With r²SCAN, we obtain for a thin (111)-oriented layer of indium (In) (about 8 Å thick, with titanium in place of the outermost indium) a total magnetic moment per atom of 0.64 μB per atom.
Calculations on neutral interstitial Ta in tantalum carbide (TaC) (P3m1) (30-atom supercell, C-rich conditions) with PBE yield an E_f of 1.43 eV.